Crystal & Space group & System & Functional & Result \\
\hline
MgLaAuP2 & No. 156 & - & DFT (r2SCAN) & lattice constant a 4.238 Å; lattice constant c 6.976 Å; density 6.459 g/cm³; mean distance to the nearest neighbour 2.640 Å \\
Hf6PtAl2 & No. 189 & -2% biaxial strain in the (11-20) plane & DFT (PBEsol) & lowest optical phonon at the zone centre (negative if imaginary) 79.78 cm⁻¹ \\